Computed values

| Crystal | Symmetry | Theory | Result |
|---|---|---|---|
| Bi$_5$AuCa$_6$ | Cmmm | r2SCAN+rVV10 | ΔH$_f$ -0.8 eV per atom |
| ordered Hf$_{0.5}$Zr$_{0.5}$Zn | P4/mmm | r2SCAN | Hf 5d partial density of states at the Fermi level per eV per Hf atom 0.30; Zr 4d partial density of states at the Fermi level per eV per Zr atom 0.32; Zn 3d partial density of states at the Fermi level per eV per Zn atom 0.005 |
| GaRhZr$_6$ | R$\bar{3}$ | r2SCAN | Zr 4d partial density of states at the Fermi level per eV per Zr atom 1.19; Rh 4d partial density of states at the Fermi level per eV per Rh atom 0.43; Ga 4s partial density of states at the Fermi level per eV per Ga atom 0.027; Ga 4p partial density of states at the Fermi level per eV per Ga atom 0.21 |
| GdCoRu | Imma | r2SCAN | net spin moment 1.7 μ_B/atom |